Calculated properties

When Sb migration by the interstitial mechanism in Ti3SiC2 (P63/mmc) is calculated with DFT (r2SCAN), the Bader atomic charge of antimony in the transition-state configuration is -0.77 e, the Sb magnetic moment at the saddle point is 0 μ_B, the defect relaxation volume in the saddle-point configuration is 19.9 Å3, the closest Sb-Ti contact in the saddle-point configuration is 2.58 Å, the closest Sb-Si contact in the saddle-point configuration is 2.66 Å and the closest Sb-C contact in the saddle-point configuration is 3.23 Å.
We ran DFT (r2SCAN) on interstitial Sb in amorphous Ta50C25N25 (geometry-optimized from the largest cavities, site average) (remark: a learned potential made the glass) and found that its Bader charge of Sb at the saddle point of the lowest-barrier hop is -0.36 e, its atomic volume of Sb from Bader analysis, saddle point of the easiest hop is 23.1 Å3, its Sb magmom at the transition state of the easiest hop is 0 μ_B and its distance between Sb and the closest neighboring atom at the saddle point of the lowest-barrier jump is 2.36 Å.
We ran DFT (r2SCAN) on Sb substituting for W (Sb_W) in WN (Pm-3m) and found that its partial charge on antimony from Bader analysis is 1.28 e, its Sb magnetic moment is 0 μ_B, its relaxation volume is 5.1 Å3 and its minimum Sb-N distance is 2.19 Å.
We ran DFT (r2SCAN) on an extra Sb atom in phosphosilicate glass with one P to eight Si (charge 0, mean over cells) (remark: the glass is a bond-switching model) and found that its Bader charge of Sb at the transition state of migration is 0.50 e, its M_tot at the migration TS is 1.7 μ_B, its distance between Sb and the closest neighboring atom in the activated state of migration is 2.36 Å and its glass strain energy at the top of the migration barrier is 2.78 eV.
When an added Sb atom in ZrB2 (P6/mmm) (on a B site, having kicked out the B atom) is calculated with DFT (r2SCAN), the partial charge on antimony from Bader analysis is -0.75 e, the Sb magnetic moment is 0 μ_B, the relaxation volume is 33.2 Å3, the minimum Sb-B distance is 2.14 Å and the minimum Sb-Zr distance is 2.68 Å.
When Sb on N's site in Ta2N (P-31m) (the lowest of the inequivalent sites) is calculated with DFT (r2SCAN), the partial charge on antimony from Bader analysis is -1.14 e, the Sb magnetic moment is 0 μ_B, the relaxation volume is 26.1 Å3, the minimum Sb-Ta distance is 2.53 Å and the minimum Sb-N distance is 3.15 Å.
We ran DFT (r2SCAN) on Sb substituted at the Ta position in non-crystalline Ta50N32O18 (average over sites) (remark: a learned potential made the glass) and found that its atoms-in-molecules (AIM) charge on Sb is -0.11 e, its QTAIM atomic volume of Sb is 19.7 Å3, its μ(Sb) is 0 μ_B and its minimum interatomic distance to Sb is 2.38 Å.
We ran DFT (r2SCAN) on an extra Sb atom in amorphous NbN (relaxed from the largest voids, mean over sites) (remark: a learned potential made the glass) and found that its Bader charge of Sb at the saddle point of the lowest-barrier hop is -0.37 e, its atomic volume of Sb from Bader analysis, saddle point of the easiest hop is 23.8 Å3, its Sb magmom at the transition state of the easiest hop is 0 μ_B and its distance between Sb and the closest neighboring atom at the saddle point of the lowest-barrier jump is 2.44 Å.